| formula | system | theory | length of its F-Ta bond to the surface (before the kick) [Å] | Bader charge of the kicked F (before the kick) [e] | mean Bader charge of the Ta bonded to it (before the kick) [e] |
|---|---|---|---|---|---|
| initially bare cubic TaN(100), then modified (added F: 2.6 per nm²) | recoil ejection of F from the surface, outermost F coordinated to 1 Ta of the surface, kicked straight out along the normal, lateral cell area 0.77 nm², 0 K | r²SCAN | 1.93 | -0.70 | 2.21 |